Computed values

Q: What does PBEsol on r2SCAN+rVV10 geometries give for a polar o-phase (Pca21) ZrO$_{2}$ (011) film with 12 layers of metal ions and vacuum on both sides (P$_{s}$ along c, 1 × (OH⁻ on the + face, H⁺ on the − face) adsorbed per cell of area 38 Å²) (remark: not checked against measurements; the bare film is only metastable)?
A: The formation energy per pair of surface charges from the clean film and H$_{2}$O (negative when energetically favoured) is -3.497 eV.

Q: What does rev-vdW-DF2 give for Ru(CH3NC(CH3)NCH2)(Me-amd)(CO)2 adsorbed on Al/Ru-terminated RuAl(110) (Me-amd: N,N'-dimethylacetamidinate)?
A: The shortest Ru–Al bond length between adsorbate and surface is 2.44 angstrom, the nearest-neighbour distance from adsorbate Ru to surface Ru is 2.75 angstrom, the shortest C–Ru bond length between adsorbate and surface is 2.06 angstrom, the shortest H–Ru bond length between adsorbate and surface is 1.96 angstrom, the shortest N–Ru bond length between adsorbate and surface is 2.02 angstrom and the shortest C–Al bond length between adsorbate and surface is 2.17 angstrom.

Task: estimate the DFT-r2SCAN result for an O atom (bonded to 2 Ga and 1 Zn; 2.75 Å from the defect) at an O vacancy holding one H (charge +1; as H on metal; the missing O was bonded to 1 In, 1 Ga and 1 Zn; nearest metals Ga at 1.7 Å, In at 2.3 Å, Zn at 2.4 Å, In at 3.3 Å and Zn at 3.3 Å) in amorphous oxide with a metal composition of In:Ga:Zn = 2:1:2 (remark: not checked against measurements; a learned potential made the glass; without the cell's charged background, about 0.2 eV higher per unit of positive charge; with the core hole its sign may differ).
Answer: initial-state oxygen 1s core-electron binding energy minus its mean value in the film without defects 0.22 eV and ΔE$_{B}$(O 1s, initial state) with respect to the same site in the defect-free cell -0.19 eV

Q: What does ωB97M-V without VV10//ωB97X-D3(BJ) give for gaseous CoCp(CO)(CNMe) (name: carbonyl(cyclopentadienyl)(methyl isocyanide)cobalt)?
A: The permanent electric dipole moment is 4.32 D.

Q: What does ωB97M-V/SMD//B3LYP-D4 give for the aqueous-phase hydrolysis of the Y-O linkage by water in the Y(OH)F(H$_{2}$O)-OY(OH)$_{2}$(H$_{2}$O) cluster representing Y$_{2}$O$_{3}$ (extra explicit H2O: 3, medium: pure water, reaction: hydrolysis) (remark: this method missed its lab check; the metal has fewer neighbors than in many solids, so may react far more easily than its film; the metal may hold too few waters; ωB97M-V's barriers on metals are below measured ones; forms with a further bridge, which can be much lower, were left out)?
A: The Gibbs free energy of activation ΔG‡ at 25 °C for the greatest climb from the reactants or any previously reached minimum is 36.6 kJ mol⁻¹ and the log₁₀(k$_{TST}$/s⁻¹) per bond (pure H₂O, 25 °C) is 6.4.

Q: What does r2SCAN+rVV10 give for Ru substituting for Al at the coincidence interface of NiAl(110) with two sheets of graphene (one solute atom per 1.04 nm², matched at 9:20 surface cells, rotated by 30°, graphene strained by 0.8% and -1.2%) (remark: the same calculation in r2SCAN missed its lab check; an idealized interface, with no sites tried inside the graphene)?
A: The Δ(2γ_int) per solute atom in the Rice-Wang model, solute on the NiAl fracture surface (negative = embrittling) is 0.01 eV and the solute effect on work of separation, ΔW$_{sep}$ per unit area, solute on the NiAl cleavage surface is 0.00 J/m^2.

Task: estimate the r2SCAN ΔSCF on r2SCAN+rVV10 geometries result for a C atom (bonded to H and 2 C, and to Mo of the surface; C-C 1.48 to 1.50 Å, C-surface Mo 2.15 Å) of intact adsorbed Mo(C6H6)2 on Mo(110) (clean surface) (θ = 0.89 nm⁻²) (remark: its lab check passed, but had no case like this; partly dissociated, with a bond stretched by over 18%).
Answer: BE(C 1s) relative to the Fermi edge with single-line experimental calibration 283.54 eV

Q: What does DFT-r2SCAN give for interstitial Cl in amorphous In-Ga-Zn oxide (In:Ga:Zn = 1:2:1) (at a site where it rests at charge -1 as a chloride ion, with Cl bonded to Zn at 2.27 Å, Zn at 2.57 Å, Fermi level at the conduction band minimum, against ½Cl2) (remark: a learned potential made the glass; not checked against measurements; one site in one model)?
A: The E$_{form}$, charge state -1 is -0.72 eV.

Task: estimate the transition-state theory on r2SCAN+rVV10 result for isolated Ir(ads) at step B (triangular microfacet) of Au(111) (remark: this method missed its lab check on barriers; the adatom is metastable, as it's lower once it enters or rearranges the surface; functionals disagree on its spin; the prefactor is assumed, and may be tenfold off).
Answer: k$_{edge}$ per path for hopping along the step foot (T = 25 °C) 830 s⁻¹, k$_{edge}$ per path for hopping along the step foot (T = 100 °C) 64000 s⁻¹, k$_{edge}$ per path for hopping along the step foot (T = 250 °C) 9.1e+06 s⁻¹ and k$_{edge}$ per path for hopping along the step foot (T = 400 °C) 1.4e+08 s⁻¹

Q: What does r2SCAN+rVV10 give for yttrium-doped antipolar orthorhombic Pbca HfO$_{2}$ with 12.5% of cation sites taken by Y, 3.12% of O sites vacant for charge compensation and dopants filling consecutive adjacent cation planes normal to the polar-phase b axis (Hf$_{28}$Y$_{4}$O$_{62}$ supercell, cell shape and volume relaxed to zero stress)?
A: The effective coordination number of Y is 6.4, the average bond length of Y is 2.262 angstrom, the effective coordination number of Hf is 6.6, the average bond length of Hf is 2.129 angstrom, the effective coordination number of O is 3.4 and the average bond length of O is 2.138 angstrom.

Task: estimate the rev-vdW-DF2 result for SiHI$_{2}$ on Si-terminated IrSi(011) (cell axes b < a < c) pre-covered with 7.6 Si/nm² (1.57 nm² surface supercell) (remark: this method missed its lab check on clean surfaces).
Answer: formation energy w.r.t. HI(g) + SiH$_{4}$(g) + H$_{2}$(g) -3.71 eV

Task: estimate the LAK on r2SCAN geometries result for an O atom (bonded to 3 Ga; 3.61 Å from the defect) at interstitial H (charge -1; as a hydroxyl; nearest metals Ga at 2.3 Å, Ga at 2.6 Å, In at 2.7 Å, Ga at 2.8 Å and Ga at 3.1 Å) in a-In-Ga-O (cation ratio In:Ga = 1:5) (remark: such values missed their lab check; a learned potential made the glass; metals trap two of the electrons, and in HSE06 such forms are almost never as stable as charge +1).
Answer: electric quadrupole coupling constant C_Q of the O-17 nucleus 5.61 MHz

Task: estimate the PBEsol on r2SCAN+rVV10 geometries result for a short-circuited Mo(110)/Hf$_{0.5}$Zr$_{0.5}$O$_{2}$(001)/Mo(110) capacitor with a polar Pca2_1 film (8 cation planes thick, ordered alloy, bcc Mo strained to fit the film, abrupt single-domain model, polarization counted from cubic fluorite, with Mo in place of all the outermost cations and 1 O added for each outermost cation at its top interface) (remark: not checked against measurements; sensitive to spin; such voltages were far off in lab checks, mostly with the wrong sign).
Answer: top-minus-bottom electron barrier asymmetry at D = 0, expressed as a voltage 0.96 V

Q: What does RPBE//rev-vdW-DF2 give for the surface reaction CHCHCHCHCHCCHCH* → CHCHCHCHCCHCH* + CH* on η2 CuAl(001) (Al/Cu termination, b < c < a setting) (remark: not checked against measurements)?
A: The ΔE$_{r}$ (each adsorbed species calculated separately) is 0.47 eV.

Task: estimate the PW6B95-D3(BJ)//ωB97X-D3(BJ) result for the pre-reaction complex of the gas-phase protolysis Ta(CH$_{3}$)$_{2}$(OH)Cl$_{2}$ + H$_{2}$O → Ta(CH$_{3}$)(OH)$_{2}$Cl$_{2}$ + CH$_{4}$ (singlet state) (remark: not checked against measurements).
Answer: relative enthalpy at 298 K (vs. separated reactants) -25.7 kJ mol⁻¹

Q: What does transition-state theory with Eckart tunneling on CCSD(T)//ωB97X-D3(BJ) give for the gas-phase oxidative addition IrCp + CH3OH → IrH(CH3O)Cp (remark: the same calculation in ωB97M-V missed its lab check on rates; needs a change of spin, so may be far slower; another path, which needs no crossing of spins, may set the rate; overstated, as the saddle lies below the reactants; may be far slower at low pressure; strong spin-orbit coupling is left out; its basis overbinds saddles with such heavy atoms, so the barrier is probably too low)?
A: The log10 of the high-pressure-limit rate constant (cm³ molecule⁻¹ s⁻¹) for the singlet pathway at 100 °C is -9.4, the log10 of the high-pressure-limit rate constant (cm³ molecule⁻¹ s⁻¹) for the singlet pathway at 200 °C is -9.3, the log10 of the high-pressure-limit rate constant (cm³ molecule⁻¹ s⁻¹) for the singlet pathway at 300 °C is -9.3 and the log10 of the high-pressure-limit rate constant (cm³ molecule⁻¹ s⁻¹) for the singlet pathway at 400 °C is -9.3.

Q: What does DD-r2SCAN give for the titanium-vacancy pair (Ti$_{In}$–V$_{In}$) in cubic In$_{2}$O$_{3}$ (In sites with 6 O ligands, mean bond length 2.18 Å, and 6 O ligands, mean bond length 2.19 Å, net spin moment 1 μB when the charge is +1 and 0 μB when it is 0) (remark: one charge is never the lowest (negative U); such values missed their lab check)?
A: The lattice relaxation energy in charge state +1, starting from the relaxed structure of charge state 0 is 1.50 eV, the S$_{HR}$ in charge state +1, from the geometry of charge state 0 is 43, the ħΩ (charge +1, +1/0 configuration coordinate) is 32 meV, the lattice relaxation energy in charge state 0, starting from the relaxed structure of charge state +1 is 1.53 eV, the S$_{HR}$ in charge state 0, from the geometry of charge state +1 is 46 and the ħΩ (charge 0, +1/0 configuration coordinate) is 31 meV.

Q: What does r2SCAN+rVV10 give for the band of the O-H stretch of OH bonded to Si (mixed with the O-H stretch of weakly hydrogen-bonded OH bonded to Si; one mode per cell) at the reacting site after the step O-SiMe3* + AlMe3 → O-AlMe2* + SiMe4 (earlier: SiMe3(NMe2) binds at O-H and loses NMe2 as HNMe2) on (101) surface of α-cristobalite SiO$_{2}$ with 4.9 Q³ silanols/nm² (1.6 nm² supercell) (remark: not checked against measurements; the product may have lower forms)?
A: The infrared intensity per cell for polarization perpendicular to the surface is 46 km/mol.

Q: What does r2SCAN+rVV10 give for a surface Al atom (bonded to 3 O, and to Se of the adsorbate; 0.3 Å above the adsorbate-free surface's top heavy atom) beside intact adsorbed H2Se on clean α-Al$_{2}$O$_{3}$(0001) (θ = 0.73 nm⁻²) (remark: at best metastable, as a reacted form is lower)?
A: The smallest bonded Al–O distance is 1.71 angstrom, the max. Al-O bond distance is 1.72 angstrom and the aluminum–selenium bond distance to the adsorbate is 2.56 angstrom.

Task: estimate the optB88-vdW//rev-vdW-DF2 result for the reaction C2H6* → C2H5* + H* on Al/Cu-terminated θ-CuAl2(101) (remark: the same calculation in rev-vdW-DF2 missed its lab check).
Answer: barrier height from the adsorbed reactant to the transition state 1.63 eV and E$_{TS}$ − E(gas-phase reactant) 1.38 eV

Task: estimate the r2SCAN+rVV10 on rescaled rev-vdW-DF2 geometries result for an interstitial P atom beneath the Mo$_{3}$Si(110) surface with Si termination (P in its lowest-energy position at depths up to 2.15 Å, 1.5 atoms nm⁻²) (remark: the same calculation in rev-vdW-DF2 missed its lab check on pure metals; a host atom moved far off its site; metastable, as a structure with a displaced host atom lies lower).
Answer: formation energy of absorbed P from gas-phase PH$_{3}$ with 3/2 H$_{2}$(g) as by-product (negative means exothermic) 1.91 eV and energy referenced to phosphorus adsorbed on the surface 3.14 eV

Q: What does HSE06 on r2SCAN geometries give for an O atom (bonded to 3 In and 1 Ga; 2.72 Å from the defect) at an O vacancy (charge +2; the missing O was bonded to 3 In; nearest metals In at 2.2 Å, In at 2.3 Å, In at 2.5 Å, In at 3.4 Å and In at 3.4 Å) in a-In-Ga-O (cation ratio In:Ga = 2:1) (remark: such values missed their lab check; a learned potential made the glass)?
A: The electric quadrupole coupling constant C_Q of the O-17 nucleus is -2.70 MHz.

Q: What does r2SCAN+rVV10 on rev-vdW-DF2 geometries give for an ordered monolayer of the phosphonic acid C6H2F5O3P (R-PO(OH)2 → RPO3H* + H*, R = pentafluorophenyl, H* on a surface anion) on adsorbate-free monoclinic WO$_{3}$(001) surface (areal density 1.84 nm⁻², 1-molecule supercell) (remark: this kind of calculation missed its lab check; such changes were mostly too negative; protons moved, so the layer isn't quite the equation's product)?
A: The coating-induced vacuum level shift without band bending is -0.78 eV.

Q: What does DFT-r2SCAN give for Mo at the Σ3 (112)[1-10] symmetric tilt grain boundary (coherent twin) in bcc W (substituting for W, 8.13 solute atoms per nm²)?
A: The shortest Mo–W interatomic distance is 2.70 angstrom, the shortest Mo-Mo contact is 2.74 angstrom, the Bader charge of the Mo solute is 0.12 e and the GB expansion along the plane normal, referenced to the clean GB is -0.02 angstrom.

Q: What does RPBE//r2SCAN+rVV10 give for the reaction O-H* + Mn(iPr-amd)2 → O-Mn(iPr-amd)* + HiPr-amd (first ligand exchange; iPr-amd = N,N'-diisopropylacetamidinato) on monoclinic HfO$_{2}$($\bar{1}$11) with hydroxyl coverages of 2.3 OH/nm² (terminal) and 2.3 OH/nm² (bridging) (surface cell area 1.31 nm²) (remark: r2SCAN+rVV10 missed its lab check on barriers; a barrierless path may exist)?
A: The overall energy barrier including desorption (largest rise from any state to a later one) is 1.68 eV.

Q: What does PBEsol ΔSCF on r2SCAN+rVV10 geometries give for an S atom (bonded to H and C, and to La of the surface) of intact adsorbed EtSH on unfunctionalized (0001) face of hexagonal La$_{2}$O$_{3}$ (θ = 0.83 nm⁻²) (remark: not checked against measurements; at best metastable, as a reacted form is lower; a little less sure, as it converged slowly)?
A: The S 2p3/2 binding energy minus that of S attached to H and C in gaseous CH3CH2SH is -0.72 eV.

Q: What does HSE06 on r2SCAN geometries give for an O atom (bonded to 2 In and 1 Ga; 3.86 Å from the defect) at interstitial H (charge +1; as a hydroxyl; nearest metals In at 2.4 Å, Zn at 2.6 Å, In at 2.6 Å, In at 2.9 Å and Ga at 3.0 Å) in amorphous oxide with a metal composition of In:Ga:Zn = 3:1:1 (remark: such values missed their lab check; a learned potential made the glass)?
A: The electric quadrupole coupling constant C_Q of the O-17 nucleus is 4.51 MHz.

Task: estimate the PBE0-D3(BJ)//ωB97X-D3(BJ) result for the gas-phase dissociative ionization e⁻ + TeCl(OSiMe3) → Te(OSiMe3) + Cl⁺ + 2 e⁻ (remark: not checked against measurements).
Answer: thermodynamic threshold energy at 0 K 15.71 eV

Task: estimate the DFT-r2SCAN result for an O atom (bonded to 4 In; 2.90 Å from the defect) at interstitial H (charge +1; as a hydroxyl; nearest metals Zn at 2.3 Å, In at 2.4 Å, In at 2.4 Å, In at 2.6 Å and In at 3.7 Å) in a-In-Zn-O (cation ratio In:Zn = 5:1) (remark: not checked against measurements; a learned potential made the glass; without the cell's charged background, about 0.2 eV higher per unit of positive charge; with the core hole its sign may differ).
Answer: initial-state oxygen 1s core-electron binding energy minus its mean value in the film without defects -0.04 eV and ΔE$_{B}$(O 1s, initial state) with respect to the same site in the defect-free cell 0.19 eV

Task: estimate the harmonic transition-state theory on RPBE//rev-vdW-DF2 result for H$_{2}$O$_{2}$* → 2 OH* on Cp-precovered Rh(111) (1.9 Cp/nm²) (1.57 nm² surface supercell).
Answer: log10 of the forward rate constant in s⁻¹ at 200 °C 12.7, log10 of the forward rate constant in s⁻¹ at 300 °C 12.7, log10 of the forward rate constant in s⁻¹ at 400 °C 12.8 and lg(k$_{rev}$/s⁻¹) at 300 °C, site-normalised, unit coverages -7.8

Task: estimate the DFT-r2SCAN result for (10$\bar{1}$0) cleavage of MoC (space group P$\bar{6}$m2, #187) (WC-type lattice, fracture surfaces ending in C and Mo respectively, their top layers 1.68 Å apart in the bulk) (remark: not checked against measurements).
Answer: relaxed W$_{sep}$ (1×1 cell, total for the two surfaces) 6.72 J/m^2, rigid decohesion energy (sum over both surfaces, no relaxation) 7.74 J/m^2, σ$_{max}$ of the rigid traction–separation curve 58.1 GPa, crack opening at the maximum of the traction–separation curve 0.53 angstrom and unrelaxed work of separation per bond broken 1.98 eV

Q: What does DFT-PBEsol give for Sr/Hf co-substituted wurtzite AlN with cation-site fractions of 8.33% Sr and 8.33% Hf (no applied stress, one quasirandom Al$_{40}$Sr$_{4}$Hf$_{4}$N$_{48}$ supercell, single-domain homogeneous reversal by way of the h-BN-type structure) (remark: the same calculation in r2SCAN+rVV10 missed its lab check; real films switch at far lower fields)?
A: The theoretical intrinsic coercivity from the steepest slope of the polarization-reversal path, forward is 30.2 MV/cm and the intrinsic coercive field for backward switching, from the steepest slope of the energy path is 23.7 MV/cm.